First-principles data

An F atom (bonded to P of the surface) of reacted SF6 (split into F3S (with no bond to the surface), 2 × F (on In) and F (on P)) on clean InP(110) surface (0.68 nm⁻² coverage) was studied in r2SCAN+rVV10 (remark: other products may be lower), where its fluorine–phosphorus bond distance to the surface equals 1.63 Å and its z − z(top heavy atom of the adsorbate-free surface) equals 0.9 Å.